Compound	Space group	Case	Method	Remark	Result
beta-Si3N4	P63/m	C on Si's site next to Ge on Si's site, charge -2, atom: C with 3 N at 1.48 to 1.51 Å and 1 Si at 1.94 Å, part of the defect	r2SCAN meta-GGA	-	net Bader charge on C in the ground state 0.53 e
hydroxylated (-111) surface of monoclinic HfO2 with 2.3 terminal and 2.3 bridging OH groups per nm²	-	C atom (bonded to H, O and C) of intact adsorbed benzaldehyde, coverage 0.76 × 10¹⁴ cm⁻²	r²SCAN on r²SCAN+rVV10 geometries	-	net Bader charge of the carbon atom in the ground state 0.90 e
α-cristobalite SiO2(101) with 4.9 single silanols per nm²	-	C atom (in C6H20InN3; bonded to 3 H and N; 1.5 Å above the adsorbate-free surface's top heavy atom; one of 5 alike) of reacted In(NMe2)3 (turned into C6H20InN3 (with H2 from the slab, on O)), coverage 0.61 per nm²	r²SCAN on r²SCAN+rVV10 geometries	other products may be lower	net Bader charge of the carbon atom in the ground state 0.33 e; Bader atomic charge q(C) in the core-hole final state, hole charge counted -0.77 e; increase in the adsorbate's Bader electron population with the core hole (an overestimate of the charge transfer) 0.09; peak-to-peak variation of the initial-state carbon 1s shift among like atoms 0.72 eV
Ru(0001), with a quarter layer of O in hcp hollows (2×2)	-	C atom (bonded to 3 H and C; one of 3 alike) of intact adsorbed tBuOH, coverage 0.99 per nm²	r²SCAN on r²SCAN+rVV10 geometries	the hole is probably overscreened in this small cell	Bader atomic charge q(C) in the core-hole final state, hole charge counted -1.10 e; increase in the adsorbate's Bader electron population with the core hole (an overestimate of the charge transfer) 0.23
clean AlN(10-10)	-	C atom (in C2H5S; bonded to 2 H, C and S) of reacted EtSH (split into C2H5S (on Al) and H (on N)), coverage 1.08 × 10¹⁴ cm⁻²	r²SCAN on r²SCAN+rVV10 geometries	other products may be lower	net Bader charge of the carbon atom in the ground state -0.09 e; Bader atomic charge q(C) in the core-hole final state, hole charge counted -1.06 e; increase in the adsorbate's Bader electron population with the core hole (an overestimate of the charge transfer) 0.19
Mo(110), with half a layer of O in threefold hollows (2×1)	-	C atom (bonded to 2 F and C, and to Mo of the surface; one of 2 alike) of intact adsorbed hexafluorobutadiene, coverage 0.89 per nm²	r²SCAN on r²SCAN+rVV10 geometries	a bond of the surface opens	net Bader charge of the carbon atom in the ground state 0.81 e; Bader atomic charge q(C) in the core-hole final state, hole charge counted 0.11 e; increase in the adsorbate's Bader electron population with the core hole (an overestimate of the charge transfer) 0.69; peak-to-peak variation of the initial-state carbon 1s shift among like atoms 0.14 eV
Ir(111), with a quarter layer of O in fcc hollows (2×2)	-	C atom (in C4H10AlO; bonded to 3 H and C; C-C 1.52 Å) of reacted AlMe2(OiPr) (split into C4H10AlO (on Ir and O) and CH3 (on O)), coverage 0.98 per nm²	r²SCAN on r²SCAN+rVV10 geometries	other products may be lower	net Bader charge of the carbon atom in the ground state 0.02 e; Bader atomic charge q(C) in the core-hole final state, hole charge counted -1.10 e; increase in the adsorbate's Bader electron population with the core hole (an overestimate of the charge transfer) 0.35
Si(100)-(2×1), with one Cl on each dimer atom	-	C atom (in C6H10; bonded to 3 H and C; one of 2 alike) of reacted 3-hexyne (turned into C6H10Cl (with Cl from the slab, on Si)), coverage 0.85 per nm²	r²SCAN on r²SCAN+rVV10 geometries	other products may be lower	net Bader charge of the carbon atom in the ground state 0.04 e; Bader atomic charge q(C) in the core-hole final state, hole charge counted -1.10 e; increase in the adsorbate's Bader electron population with the core hole (an overestimate of the charge transfer) 0.20; peak-to-peak variation of the initial-state carbon 1s shift among like atoms 0.16 eV
am-Al2O3 with a surface F concentration of 7.2 at./nm²	-	C atom (in C2H6Ga; bonded to 3 H and Ga; one of 2 alike) of reacted GaMe3 (split into C2H6Ga (on F) and CH3 (on Al)), coverage 0.90 × 10¹⁴ cm⁻²	r²SCAN on r²SCAN+rVV10 geometries	one small patch, and a learned potential made the glass; the surface is metastable, as it has a lower form; other products may be lower	net Bader charge of the carbon atom in the ground state -0.44 e; Bader atomic charge q(C) in the core-hole final state, hole charge counted -1.24 e; increase in the adsorbate's Bader electron population with the core hole (an overestimate of the charge transfer) 0.09; peak-to-peak variation of the initial-state carbon 1s shift among like atoms 0.07 eV
clean TiN(100)	-	C atom (bonded to 3 H and Al, and to Ti of the surface; one of 2 alike) of intact adsorbed AlMe3, coverage 0.86 × 10¹⁴ cm⁻²	r²SCAN on r²SCAN+rVV10 geometries	-	net Bader charge of the carbon atom in the ground state -0.78 e
bare Co(0001)	-	C atom (in C2H5S; bonded to 2 H, C and S) of reacted EtSH (split into C2H5S (on Co) and H (on Co)), coverage 1.19 per nm²	r²SCAN on r²SCAN+rVV10 geometries	other products may be lower	net Bader charge of the carbon atom in the ground state -0.04 e; Bader atomic charge q(C) in the core-hole final state, hole charge counted -1.04 e; increase in the adsorbate's Bader electron population with the core hole (an overestimate of the charge transfer) 0.70